Computed values

Q: What does r²SCAN ΔSCF on r²SCAN+rVV10 geometries give for a surface W atom (bonded to H and 10 W; level with the adsorbate-free surface's top heavy atom; one of 2 alike) beside reacted HBr (split into Br (on W) and H (on W)) on bare W(110) (coverage 0.88 per nm²) (remark: its lab check passed, but had no case like this; other products may be lower)?
A: The binding energy E$_b$ of the tungsten 4f7/2 level with respect to the Fermi energy after calibration to one experimental line is 31.20 eV, the W 4f7/2 CLS relative to the substrate component is -0.19 eV, the initial-state W 4f7/2 chemical shift referenced to the substrate signal is -0.06 eV and the screening component of the substrate-referenced tungsten 4f7/2 binding-energy shift is -0.13 eV.